DFT results

According to transition-state theory on RPBE//r2SCAN+rVV10, the reaction O-SiCl3* + H2 → O-SiHCl2* + HCl (co-reactant's ligand exchange; following O-H* + SiCl4 → O-SiCl3* + HCl; the grafted Si is bonded to one O of the surface) on hydroxylated α-cristobalite SiO2(101) (single silanols, 4.9 OH/nm²) (1.63 nm² cell) (remark: r2SCAN+rVV10 missed its lab check on barriers) has a log10 of the pseudo-first-order rate constant (s⁻¹) for reaction of a free site with the gas at 1 Torr and 100 °C of -27.9, a log10 of the pseudo-first-order rate constant (s⁻¹) for reaction of a free site with the gas at 1 Torr and 200 °C of -21.1, a log10 of the pseudo-first-order rate constant (s⁻¹) for reaction of a free site with the gas at 1 Torr and 300 °C of -16.7 and a log10 of the pseudo-first-order rate constant (s⁻¹) for reaction of a free site with the gas at 1 Torr and 400 °C of -13.6.